Computed values

At the r2SCAN meta-GGA level, the (10-11) facet of LiNbO3 (space group R3c) (LiNbO3-type, slab thickness 16.9 Å, relaxation in 1×1 periodicity, corrugated cleavage interlocking by 0.60 Å, O outermost on each face, Li lying 0.26 Å under the outermost atom of one face) (remark: may depend on the slab's thickness; the slab may have begun to change phase, so it may depend on the thickness) shows an outward relaxation relative to the bulk-terminated position of -0.42 Å, a displacement parallel to the surface from the ideal bulk site of 1.51 Å, a net Bader charge of 0.90 e and a shortest lithium-oxygen distance of 1.835 Å.
At the r2SCAN meta-GGA level, the (100) surface of SiO2 (space group P42/mnm) (rutile-type structure, 16.7 Å slab, relaxed in the 1×1 cell, cut between atomic planes 0.47 Å apart, with O outermost on both sides, for the O atom 2.20 Å below the outermost atom) shows an outward relaxation relative to the bulk-terminated position of -0.02 Å, a displacement parallel to the surface from the ideal bulk site of 0.05 Å, a net Bader charge of -1.65 e and a shortest oxygen-silicon distance of 1.72 Å.
According to r2SCAN meta-GGA, the (100) surface of TiAl3 (space group I4/mmm) (D022 structure, 15.3 Å slab, relaxed in the 1×1 cell, cut between atomic planes 1.91 Å apart, with Ti and Al outermost on both sides, for the Al atom 1.92 Å below the outermost atom) (remark: r2SCAN probably overstates the clean faces' magnetism) has an outward relaxation relative to the bulk-terminated position of 0.03 Å, a displacement parallel to the surface from the ideal bulk site of 0.00 Å, a net Bader charge of -0.27 e and a shortest aluminum-titanium distance of 2.69 Å.
According to r2SCAN meta-GGA, the (1 1 0) facet of RuO2 (space group P4_2/mnm) (rutile form, slab 15.8 Å thick, relaxed with (1×1) periodicity, cleavage between atomic layers separated by 0.70 Å, top and bottom terminated by O, for the oxygen lying 2.39 Å deeper than the outermost atom) has an outward relaxation relative to the bulk-terminated position of 0.01 Å, a displacement parallel to the surface from the ideal bulk site of 0.00 Å, a net Bader charge of -0.94 e and a shortest oxygen-ruthenium distance of 1.926 Å.
According to r2SCAN meta-GGA, the (1 0 0) facet of TiSi2 (space group Cmcm) (C49 structure, axes a < c < b, 15.9 Å slab, relaxed in the 1×1 cell, a cut that shares one atomic plane's atoms between the two sides, with 1 Ti and 1 Si per cell outermost on one side and 1 Ti and 3 Si per cell on the other, on the side cut with 1 Ti and 1 Si per cell outermost, for the outermost Si atom) (remark: r2SCAN probably overstates the clean faces' magnetism) has an outward relaxation relative to the bulk-terminated position of -0.07 Å, a displacement parallel to the surface from the ideal bulk site of 0.00 Å, a net Bader charge of -0.62 e, a nearest-neighbor Si-Si distance of 2.429 Å and a site-resolved magnetic moment of 0.01 μB.
At the r2SCAN meta-GGA level, the (100) surface of PdSi (space group Pnma) (MnP-type structure, axes b < a < c, 16.7 Å slab, relaxed in the 1×1 cell, a corrugated cut whose sides interlock by 0.03 Å, with Pd outermost on both sides, for the Pd atom 0.35 Å below the outermost atom) shows an outward relaxation relative to the bulk-terminated position of -1.26 Å, a displacement parallel to the surface from the ideal bulk site of 1.94 Å, a net Bader charge of -0.42 e and a shortest palladium-silicon distance of 2.436 Å.
According to r2SCAN meta-GGA, the (1 0 0) facet of CuAu (space group P4/mmm) (L1_0 phase, relaxed (1×1) slab of 16.1 Å, cleavage between layers spaced 2.01 Å, both faces terminated by Cu and Au, the Au lying 2.02 Å under the top atom) has an outward relaxation relative to the bulk-terminated position of -0.02 Å, a displacement parallel to the surface from the ideal bulk site of 0.00 Å, a net Bader charge of -0.32 e and a shortest gold-copper distance of 2.633 Å.
According to r2SCAN meta-GGA, the (1 1 1) facet of CoAl (space group Pm-3m) (Co-terminated side of a relaxed Al/Co-terminated slab, 16.3 Å thick, 1×1 surface cell, interlayer spacing 0.81 Å at the cut, Co atom 1.46 Å beneath the outermost atom) has an outward relaxation relative to the bulk-terminated position of 0.01 Å, a displacement parallel to the surface from the ideal bulk site of 0.00 Å, a net Bader charge of -1.54 e and a shortest cobalt-aluminum distance of 2.428 Å.
At the r2SCAN meta-GGA level, the (10-11) facet of VSi2 (space group P6_222) (C40 structure, 16.7 Å slab, relaxed in the 1×1 cell, a corrugated cut whose sides interlock by 0.03 Å, with Si outermost on both sides, for the V atom 1.57 Å below the outermost atom) (remark: r2SCAN probably overstates the clean faces' magnetism) shows an outward relaxation relative to the bulk-terminated position of 0.00 Å, a displacement parallel to the surface from the ideal bulk site of 0.03 Å, a net Bader charge of 0.86 e and a shortest vanadium-silicon distance of 2.441 Å.
According to GGA-PBEsol, a kink in the A step (close-packed, with a square microfacet) on the (111) surface of Ni (space group Fm-3m) (unreconstructed kinked (659) surface with 8.1 Å terraces and a kink every 8.6 Å, mean over Ni sites with CN = 7 (r_cut = 2.94 Å)) has an atomic shift from the bulk-truncated position perpendicular to the vicinal plane (positive toward the vacuum) of -0.12 Å, an average relative bond-length change Δd/d_bulk of -2.0 %, a centre of the occupied d band (εd − EF) of -1.69 eV and a site-resolved magnetic moment of 0.73 μB.
According to GGA-PBEsol, the B step (close-packed, with a triangular microfacet) on the Ti-ended (111) surface of TiN (space group Fm-3m) (unreconstructed single-layer step, (553) vicinal, 11.2 Å terraces, lowest-energy PBEsol edge termination at midway chemical potentials, least-coordinated atom Ti with 3 neighbours, 0.67 excess N atoms per period relative to bulk and terraces, Ti atom with 4 neighbours within 2.53 Å) has an atomic shift from the bulk-truncated position perpendicular to the vicinal plane (positive toward the vacuum) of -0.06 Å, an average relative bond-length change Δd/d_bulk of -2.4 % and a centre of the occupied d band (εd − EF) of -2.89 eV.
At the GGA-PBEsol level, the open step along [11-2] on the (111) surface of NiSi2 (fluorite type, unreconstructed, terraces terminated by a complete Si-Ni-Si triple layer, single-layer step, from the vicinal (375) surface with 9.5 Å terraces, second-lowest-energy edge termination in PBEsol at mid-range chemical potentials, least-coordinated atom Si with 5 neighbours, stoichiometric, averaged over Ni atoms with 7 neighbours within 2.80 Å) shows an atomic shift from the bulk-truncated position perpendicular to the vicinal plane (positive toward the vacuum) of -0.01 Å, an average relative bond-length change Δd/d_bulk of -0.2 % and a centre of the occupied d band (εd − EF) of -3.10 eV.